Relaxed structures from a DFT study of WCl6 adsorbed on Si-terminated tetragonal WSi2(112) precovered with 6.4 Cl per nm²

They can include metastable forms and reference structures, such as a clean host or a free molecule. Learned potentials proposed many of the starting structures, and made any amorphous part.

A slab (Cl14Si60W25, net moment 0.8 μB), relaxed in rev-vdW-DF2 with the first 48 atoms held:
99
Lattice="12.8777 0 0 -3.2607 9.6582 0 0 0 30" pbc="T T F"
Si 3.079 3.092 6
Si 9.518 3.092 6
Si -0.154 6.311 6
Si 6.285 6.311 6
Si 3.051 9.531 6
Si 9.49 9.531 6
Si 5.51 2.3 6.67
Si 11.949 2.3 6.67
Si 2.276 5.519 6.67
Si 8.715 5.519 6.67
Si -0.957 8.739 6.67
Si 5.482 8.739 6.67
W 1.479 1.485 7.321
W 7.918 1.485 7.321
W 4.685 4.705 7.321
W 11.124 4.705 7.321
W 1.451 7.924 7.321
W 7.89 7.924 7.321
Si 3.887 0.671 7.973
Si 10.326 0.671 7.973
Si 0.654 3.89 7.973
Si 7.093 3.89 7.973
Si 3.86 7.109 7.973
Si 10.299 7.109 7.973
Si 3.085 3.098 8.643
Si 9.524 3.098 8.643
Si -0.148 6.317 8.643
Si 6.29 6.317 8.643
Si 3.057 9.537 8.643
Si 9.496 9.537 8.643
W 5.493 2.283 9.294
W 11.932 2.283 9.294
W 2.26 5.503 9.294
W 8.699 5.503 9.294
W -0.973 8.722 9.294
W 5.465 8.722 9.294
Si 1.462 1.468 9.946
Si 7.901 1.468 9.946
Si 4.668 4.688 9.946
Si 11.107 4.688 9.946
Si 1.435 7.907 9.946
Si 7.874 7.907 9.946
Si 3.893 0.676 10.616
Si 10.332 0.676 10.616
Si 0.66 3.896 10.616
Si 7.099 3.896 10.616
Si 3.866 7.115 10.616
Si 10.304 7.115 10.616
W 3.071 3.091 11.25
W 9.507 3.087 11.241
W 9.479 9.524 11.235
W -0.149 6.306 11.26
W 6.294 6.314 11.254
W 3.049 9.536 11.279
Si 2.27 5.516 11.881
Si 8.724 5.512 11.866
Si -0.962 8.742 11.873
Si 5.484 8.757 11.884
Si 5.505 2.286 12.014
Si 11.941 2.284 12.012
Si 7.912 1.505 12.746
Si 1.444 1.473 12.772
Si 4.674 4.668 12.76
Si 11.12 4.67 12.786
Si 1.443 7.897 12.785
Si 7.887 7.899 12.772
W 3.881 7.122 13.132
W 10.317 7.128 13.126
W 3.873 0.673 13.169
W 10.342 0.68 13.212
W 0.705 3.938 13.182
W 7.147 3.962 13.173
Si 3.085 3.061 13.832
Si 9.532 3.103 13.819
Si -0.192 6.275 13.846
Si 6.249 6.285 13.822
Si 9.536 9.485 13.821
Si 3.163 9.452 13.854
Si 2.486 5.451 14.488
Si 8.805 5.582 14.468
Si 5.658 8.642 14.525
Si -0.857 8.696 14.498
Si 5.117 1.348 15.149
Si 11.218 1.375 15.422
Cl -0.067 2.996 15.455
Cl 6.346 3.149 15.45
Cl 8.555 5.714 16.531
Cl 2.418 5.442 16.575
Cl -0.946 8.471 16.571
Cl 5.401 8.521 16.596
Cl 8.776 9.653 16.771
Cl 9.95 2.432 16.895
Cl 5.009 0.851 17.137
Cl -1.355 5.085 18.113
Cl 0.225 2.424 18.901
W 10.996 3.253 19.368
Cl 8.823 4.011 19.593
Cl 10.314 1.136 19.87
Cl -1.29 3.98 21.399

A slab (Cl14Si60W25, net moment 1.3 μB), relaxed in rev-vdW-DF2 with the first 48 atoms held:
99
Lattice="12.8777 0 0 -3.2607 9.6582 0 0 0 30" pbc="T T F"
Si 3.079 3.092 6
Si 9.518 3.092 6
Si -0.154 6.311 6
Si 6.285 6.311 6
Si 3.051 9.531 6
Si 9.49 9.531 6
Si 5.51 2.3 6.67
Si 11.949 2.3 6.67
Si 2.276 5.519 6.67
Si 8.715 5.519 6.67
Si -0.957 8.739 6.67
Si 5.482 8.739 6.67
W 1.479 1.485 7.321
W 7.918 1.485 7.321
W 4.685 4.705 7.321
W 11.124 4.705 7.321
W 1.451 7.924 7.321
W 7.89 7.924 7.321
Si 3.887 0.671 7.973
Si 10.326 0.671 7.973
Si 0.654 3.89 7.973
Si 7.093 3.89 7.973
Si 3.86 7.109 7.973
Si 10.299 7.109 7.973
Si 3.085 3.098 8.643
Si 9.524 3.098 8.643
Si -0.148 6.317 8.643
Si 6.29 6.317 8.643
Si 3.057 9.537 8.643
Si 9.496 9.537 8.643
W 5.493 2.283 9.294
W 11.932 2.283 9.294
W 2.26 5.503 9.294
W 8.699 5.503 9.294
W -0.973 8.722 9.294
W 5.465 8.722 9.294
Si 1.462 1.468 9.946
Si 7.901 1.468 9.946
Si 4.668 4.688 9.946
Si 11.107 4.688 9.946
Si 1.435 7.907 9.946
Si 7.874 7.907 9.946
Si 3.893 0.676 10.616
Si 10.332 0.676 10.616
Si 0.66 3.896 10.616
Si 7.099 3.896 10.616
Si 3.866 7.115 10.616
Si 10.304 7.115 10.616
W 9.508 3.078 11.242
W -0.162 6.311 11.244
W 9.474 9.527 11.25
W 3.09 3.106 11.329
W 6.296 6.307 11.254
W 3.043 9.53 11.278
Si 2.263 5.5 11.906
Si 8.713 5.514 11.864
Si -0.966 8.739 11.87
Si 5.482 8.744 11.886
Si 11.929 2.285 12.021
Si 5.501 2.279 12.055
Si 4.725 4.715 12.63
Si 1.395 1.456 12.716
Si 7.915 1.495 12.707
Si 11.121 4.679 12.733
Si 1.416 7.906 12.758
Si 7.874 7.885 12.77
W 3.873 7.116 13.125
W 10.301 7.128 13.123
W 3.861 0.677 13.202
W 10.334 0.665 13.222
W 7.168 3.945 13.171
W 0.699 3.952 13.2
Si 9.544 3.12 13.793
Si 6.222 6.237 13.839
Si -0.261 6.328 13.815
Si 3.186 9.418 13.841
Si 9.482 9.498 13.849
Si 2.896 2.921 13.969
Si 8.846 5.546 14.471
Si 2.108 5.885 14.514
Si 5.675 8.588 14.528
Si -1.025 8.829 14.479
Si 5.221 1.28 15.15
Si 11.017 1.586 15.404
Cl 6.638 2.951 15.443
Cl -0.278 3.172 15.477
Cl 3.717 3.863 15.746
Cl 8.706 5.597 16.545
Cl 1.75 6.297 16.546
Cl -1.063 8.244 16.645
Cl 5.436 8.445 16.601
Cl 8.758 9.628 16.771
Cl 9.848 2.311 16.971
Cl 5.187 0.645 17.105
Cl 1.878 1.728 17.338
W 1.004 0.005 18.529
Cl 9.742 7.627 19.053
Cl -0.442 9.431 19.871
Cl -0.214 1.234 19.972

A slab (Cl14Si60W25, net moment 1.4 μB), relaxed in rev-vdW-DF2 with the first 48 atoms held:
99
Lattice="12.8777 0 0 -3.2607 9.6582 0 0 0 30" pbc="T T F"
Si 3.079 3.092 6
Si 9.518 3.092 6
Si -0.154 6.311 6
Si 6.285 6.311 6
Si 3.051 9.531 6
Si 9.49 9.531 6
Si 5.51 2.3 6.67
Si 11.949 2.3 6.67
Si 2.276 5.519 6.67
Si 8.715 5.519 6.67
Si -0.957 8.739 6.67
Si 5.482 8.739 6.67
W 1.479 1.485 7.321
W 7.918 1.485 7.321
W 4.685 4.705 7.321
W 11.124 4.705 7.321
W 1.451 7.924 7.321
W 7.89 7.924 7.321
Si 3.887 0.671 7.973
Si 10.326 0.671 7.973
Si 0.654 3.89 7.973
Si 7.093 3.89 7.973
Si 3.86 7.109 7.973
Si 10.299 7.109 7.973
Si 3.085 3.098 8.643
Si 9.524 3.098 8.643
Si -0.148 6.317 8.643
Si 6.29 6.317 8.643
Si 3.057 9.537 8.643
Si 9.496 9.537 8.643
W 5.493 2.283 9.294
W 11.932 2.283 9.294
W 2.26 5.503 9.294
W 8.699 5.503 9.294
W -0.973 8.722 9.294
W 5.465 8.722 9.294
Si 1.462 1.468 9.946
Si 7.901 1.468 9.946
Si 4.668 4.688 9.946
Si 11.107 4.688 9.946
Si 1.435 7.907 9.946
Si 7.874 7.907 9.946
Si 3.893 0.676 10.616
Si 10.332 0.676 10.616
Si 0.66 3.896 10.616
Si 7.099 3.896 10.616
Si 3.866 7.115 10.616
Si 10.304 7.115 10.616
W 3.059 3.084 11.234
W 9.511 3.081 11.232
W 3.037 9.53 11.245
W -0.142 6.302 11.256
W 6.306 6.323 11.318
W 9.489 9.543 11.277
Si 2.285 5.506 11.876
Si 8.698 5.51 11.924
Si 5.486 8.723 11.884
Si -0.951 8.754 11.882
Si 5.488 2.291 12.023
Si 11.939 2.284 12.021
Si 1.47 1.514 12.721
Si 7.859 1.485 12.732
Si 4.642 4.64 12.72
Si 7.928 7.938 12.666
Si 11.107 4.646 12.752
Si 1.446 7.886 12.765
W 3.889 7.133 13.139
W 10.354 7.115 13.107
W 3.887 0.68 13.213
W 10.295 0.681 13.185
W 7.128 3.935 13.187
W 0.705 3.958 13.19
Si 9.5 3.026 13.803
Si 3.066 3.115 13.823
Si -0.173 6.28 13.825
Si 9.601 9.397 13.839
Si 2.983 9.534 13.826
Si 6.096 6.143 13.969
Si 2.353 5.645 14.502
Si -0.78 8.625 14.522
Si 5.261 9.002 14.458
Si 9.21 5.358 14.555
Si 11.644 1.303 15.097
Si 4.545 1.499 15.477
Cl -0.118 3.13 15.49
Cl 6.205 3.092 15.469
Cl 7.19 6.706 15.772
Cl 9.91 5.164 16.535
Cl 2.145 5.751 16.577
Cl -1.032 8.465 16.59
Cl 3.166 2.518 16.725
Cl 4.998 8.693 16.654
Cl 5.356 0.257 16.942
Cl 11.815 0.491 17.08
Cl 8.977 2.111 17.172
W 9.52 0.339 18.498
Cl 7.194 7.972 18.942
Cl 7.633 0.159 19.716
Cl 10.606 1.531 20.094

A slab (Cl14Si60W25), relaxed in rev-vdW-DF2 with the first 48 atoms held:
99
Lattice="12.8777 0 0 -3.2607 9.6582 0 0 0 30" pbc="T T F"
Si 3.079 3.092 6
Si 9.518 3.092 6
Si -0.154 6.311 6
Si 6.285 6.311 6
Si 3.051 9.531 6
Si 9.49 9.531 6
Si 5.51 2.3 6.67
Si 11.949 2.3 6.67
Si 2.276 5.519 6.67
Si 8.715 5.519 6.67
Si -0.957 8.739 6.67
Si 5.482 8.739 6.67
W 1.479 1.485 7.321
W 7.918 1.485 7.321
W 4.685 4.705 7.321
W 11.124 4.705 7.321
W 1.451 7.924 7.321
W 7.89 7.924 7.321
Si 3.887 0.671 7.973
Si 10.326 0.671 7.973
Si 0.654 3.89 7.973
Si 7.093 3.89 7.973
Si 3.86 7.109 7.973
Si 10.299 7.109 7.973
Si 3.085 3.098 8.643
Si 9.524 3.098 8.643
Si -0.148 6.317 8.643
Si 6.29 6.317 8.643
Si 3.057 9.537 8.643
Si 9.496 9.537 8.643
W 5.493 2.283 9.294
W 11.932 2.283 9.294
W 2.26 5.503 9.294
W 8.699 5.503 9.294
W -0.973 8.722 9.294
W 5.465 8.722 9.294
Si 1.462 1.468 9.946
Si 7.901 1.468 9.946
Si 4.668 4.688 9.946
Si 11.107 4.688 9.946
Si 1.435 7.907 9.946
Si 7.874 7.907 9.946
Si 3.893 0.676 10.616
Si 10.332 0.676 10.616
Si 0.66 3.896 10.616
Si 7.099 3.896 10.616
Si 3.866 7.115 10.616
Si 10.304 7.115 10.616
W 3.069 3.09 11.257
W 9.509 3.09 11.252
W -0.143 6.309 11.252
W 6.297 6.304 11.255
W 3.042 9.532 11.266
W 9.483 9.533 11.282
Si 2.278 5.515 11.869
Si 8.711 5.518 11.88
Si -0.958 8.744 11.882
Si 5.483 8.734 11.872
Si 5.501 2.281 12.024
Si 11.945 2.28 12.016
Si 1.465 1.501 12.748
Si 7.904 1.501 12.718
Si 11.117 4.669 12.745
Si 4.676 4.659 12.772
Si 1.455 7.895 12.777
Si 7.896 7.894 12.773
W 3.888 7.109 13.116
W 10.325 7.117 13.13
W 3.877 0.673 13.19
W 10.307 0.67 13.169
W 0.702 3.962 13.174
W 7.147 3.951 13.18
Si 9.524 3.049 13.834
Si -0.177 6.278 13.823
Si 6.266 6.266 13.831
Si 3.201 9.432 13.818
Si 3.08 3.062 13.857
Si 9.612 9.447 13.867
Si 8.983 5.413 14.488
Si 2.455 5.494 14.468
Si -0.754 8.617 14.527
Si 5.688 8.605 14.509
Si 11.549 1.348 15.143
Si 5.187 1.249 15.174
Cl -0.152 3.179 15.434
Cl 6.335 3.104 15.477
Cl 2.315 5.685 16.532
Cl 8.912 5.418 16.574
Cl -0.968 8.441 16.593
Cl 5.443 8.447 16.575
Cl 5.387 0.475 17.065
Cl 11.39 0.871 17.126
Cl 2.551 2.298 17.33
Cl 0.208 3.731 19.048
Cl 0.966 0.578 19.606
W 2.126 2.571 19.617
Cl 3.349 4.527 19.588
Cl 4.053 1.41 20.123
Cl 1.652 2.867 21.842

A slab (Cl14Si60W25), relaxed in rev-vdW-DF2 with the first 48 atoms held:
99
Lattice="12.8777 0 0 -3.2607 9.6582 0 0 0 30" pbc="T T F"
Si 3.079 3.092 6
Si 9.518 3.092 6
Si -0.154 6.311 6
Si 6.285 6.311 6
Si 3.051 9.531 6
Si 9.49 9.531 6
Si 5.51 2.3 6.67
Si 11.949 2.3 6.67
Si 2.276 5.519 6.67
Si 8.715 5.519 6.67
Si -0.957 8.739 6.67
Si 5.482 8.739 6.67
W 1.479 1.485 7.321
W 7.918 1.485 7.321
W 4.685 4.705 7.321
W 11.124 4.705 7.321
W 1.451 7.924 7.321
W 7.89 7.924 7.321
Si 3.887 0.671 7.973
Si 10.326 0.671 7.973
Si 0.654 3.89 7.973
Si 7.093 3.89 7.973
Si 3.86 7.109 7.973
Si 10.299 7.109 7.973
Si 3.085 3.098 8.643
Si 9.524 3.098 8.643
Si -0.148 6.317 8.643
Si 6.29 6.317 8.643
Si 3.057 9.537 8.643
Si 9.496 9.537 8.643
W 5.493 2.283 9.294
W 11.932 2.283 9.294
W 2.26 5.503 9.294
W 8.699 5.503 9.294
W -0.973 8.722 9.294
W 5.465 8.722 9.294
Si 1.462 1.468 9.946
Si 7.901 1.468 9.946
Si 4.668 4.688 9.946
Si 11.107 4.688 9.946
Si 1.435 7.907 9.946
Si 7.874 7.907 9.946
Si 3.893 0.676 10.616
Si 10.332 0.676 10.616
Si 0.66 3.896 10.616
Si 7.099 3.896 10.616
Si 3.866 7.115 10.616
Si 10.304 7.115 10.616
W 3.069 3.09 11.252
W 9.508 3.09 11.257
W -0.142 6.304 11.255
W 6.295 6.309 11.252
W 3.044 9.534 11.282
W 9.482 9.532 11.266
Si 2.272 5.518 11.88
Si 8.717 5.515 11.869
Si -0.956 8.735 11.872
Si 5.481 8.744 11.882
Si 5.506 2.28 12.016
Si 11.94 2.282 12.024
Si 1.465 1.502 12.718
Si 7.904 1.501 12.748
Si 4.678 4.669 12.747
Si 11.115 4.659 12.773
Si 1.457 7.895 12.773
Si 7.893 7.896 12.776
W 3.886 7.117 13.13
W 10.326 7.11 13.117
W 3.868 0.67 13.169
W 10.316 0.673 13.19
W 0.708 3.951 13.18
W 7.142 3.962 13.174
Si 3.085 3.051 13.834
Si -0.174 6.266 13.831
Si 6.261 6.28 13.823
Si 9.64 9.433 13.819
Si 9.518 3.063 13.857
Si 3.173 9.447 13.866
Si 2.541 5.416 14.488
Si 8.889 5.5 14.469
Si -0.753 8.606 14.51
Si 5.682 8.62 14.527
Si 5.11 1.347 15.144
Si 11.625 1.25 15.174
Cl 6.288 3.177 15.434
Cl -0.103 3.104 15.477
Cl 8.744 5.695 16.532
Cl 2.468 5.423 16.574
Cl -0.999 8.45 16.575
Cl 5.465 8.45 16.593
Cl 11.819 0.482 17.068
Cl 4.955 0.866 17.126
Cl 8.99 2.316 17.344
Cl 6.615 3.707 19.053
Cl 7.42 0.564 19.604
W 8.549 2.575 19.628
Cl 9.735 4.554 19.613
Cl 10.494 1.448 20.139
Cl 8.058 2.853 21.851

A slab (Cl8Si60W24), relaxed in rev-vdW-DF2 with the first 48 atoms held:
92
Lattice="12.8777 0 0 -3.2607 9.6582 0 0 0 30" pbc="T T F"
Si 3.079 3.092 6
Si 9.518 3.092 6
Si -0.154 6.311 6
Si 6.285 6.311 6
Si 3.051 9.531 6
Si 9.49 9.531 6
Si 5.51 2.3 6.67
Si 11.949 2.3 6.67
Si 2.276 5.519 6.67
Si 8.715 5.519 6.67
Si -0.957 8.739 6.67
Si 5.482 8.739 6.67
W 1.479 1.485 7.321
W 7.918 1.485 7.321
W 4.685 4.705 7.321
W 11.124 4.705 7.321
W 1.451 7.924 7.321
W 7.89 7.924 7.321
Si 3.887 0.671 7.973
Si 10.326 0.671 7.973
Si 0.654 3.89 7.973
Si 7.093 3.89 7.973
Si 3.86 7.109 7.973
Si 10.299 7.109 7.973
Si 3.085 3.098 8.643
Si 9.524 3.098 8.643
Si -0.148 6.317 8.643
Si 6.29 6.317 8.643
Si 3.057 9.537 8.643
Si 9.496 9.537 8.643
W 5.493 2.283 9.294
W 11.932 2.283 9.294
W 2.26 5.503 9.294
W 8.699 5.503 9.294
W -0.973 8.722 9.294
W 5.465 8.722 9.294
Si 1.462 1.468 9.946
Si 7.901 1.468 9.946
Si 4.668 4.688 9.946
Si 11.107 4.688 9.946
Si 1.435 7.907 9.946
Si 7.874 7.907 9.946
Si 3.893 0.676 10.616
Si 10.332 0.676 10.616
Si 0.66 3.896 10.616
Si 7.099 3.896 10.616
Si 3.866 7.115 10.616
Si 10.304 7.115 10.616
W 3.07 3.09 11.253
W 9.509 3.09 11.253
W -0.143 6.306 11.256
W 6.296 6.306 11.256
W 3.042 9.533 11.279
W 9.481 9.533 11.279
Si 2.274 5.518 11.877
Si 8.713 5.518 11.876
Si -0.96 8.737 11.876
Si 5.479 8.737 11.876
Si 5.504 2.281 12.02
Si 11.943 2.281 12.02
Si 1.461 1.497 12.725
Si 7.9 1.498 12.725
Si 4.682 4.665 12.757
Si 11.121 4.665 12.757
Si 1.457 7.895 12.771
Si 7.896 7.894 12.772
W 3.886 7.113 13.126
W 10.325 7.113 13.126
W 3.867 0.672 13.176
W 10.305 0.672 13.176
W 0.709 3.956 13.175
W 7.148 3.956 13.175
Si 3.087 3.051 13.833
Si 9.526 3.052 13.834
Si -0.169 6.273 13.833
Si 6.269 6.273 13.833
Si 3.179 9.435 13.855
Si 9.616 9.435 13.855
Si 2.536 5.42 14.481
Si 8.972 5.422 14.481
Si -0.761 8.613 14.512
Si 5.679 8.611 14.512
Si 5.14 1.315 15.147
Si 11.579 1.317 15.146
Cl -0.089 3.129 15.452
Cl 6.35 3.128 15.453
Cl 2.455 5.427 16.571
Cl 8.89 5.428 16.572
Cl -1.021 8.482 16.583
Cl 5.418 8.482 16.583
Cl 5.031 0.799 17.133
Cl 11.469 0.801 17.131
